Simulation summary

GeSn5N8 (space group F-43m, No. 216) (uniaxial strain ε = +3% along [001]) was studied in PET-OMat-S (machine-learned potential), where its volume equals 13.2 Å³ per atom. HfMoN2 (space group P-6m2, No. 187) was studied in PBE, where its volume equals 10.9 Å³ per atom. Within r2SCAN, SiGe7 (space group Cm, No. 8) (biaxially strained by +2% in the (010) plane) is found to have a volume of 23.2 Å³ per atom. Within PBEsol, Cd4Zn2S3Se3 (space group P3m1, No. 156) is found to have a volume of 24.5 Å³ per atom. Y2ScAlN4 (space group R-3m, No. 166) (biaxially strained by +1.5% in the (10-10) plane) was studied in PBE, where its volume equals 12.6 Å³ per atom. Pb2HfNbO6 (space group P4/mmm, No. 123) (biaxially strained by +1.2% in the (110) plane) was studied in PBEsol, where its volume equals 13.7 Å³ per atom. Within PBE, MgHg4S5 (space group R3m, No. 160) is found to have a volume of 26.2 Å³ per atom. ScAlN2 (space group Cm, No. 8) was studied in PBE, where its volume equals 12.4 Å³ per atom. Within CHGNet 0.3.0+D3(BJ) (machine-learned potential), AgCoO2 (space group R-3m, No. 166) is found to have a volume of 11.1 Å³ per atom. Within PBE+D3(BJ), NbW3S8 (space group P-6m2, No. 187) (uniaxial strain ε = -2% along [0001]) is found to have a volume of 17.3 Å³ per atom. Within r2SCAN, CoSn (space group Pm-3m, No. 221) is found to have a volume of 15.4 Å³ per atom. Pd3Ni3Mn2N2 (space group P4mm, No. 99) was studied in SevenNet-l3i5 (machine-learned potential), where its volume equals 12.5 Å³ per atom.